DFT results

r2SCAN run on Sr3Be2O5 (No. 14) finished: formation enthalpy = -3.0 eV/atom
r²SCAN+rVV10 run on GaGeSb (No. 164), T/K = 300 (remark: metallic, and in good metals electrons carry most of the heat; the lattice part leaves out scattering by electrons, so may be too high) finished: intragrain lattice thermal conductivity along a for a grain size of 100 nm = 11 W/(m K), lattice contribution to the thermal conductivity along b within one grain of size 100 nm = 11 W/(m K), κL ∥ c (within one 100 nm grain) = 7.0 W/(m K)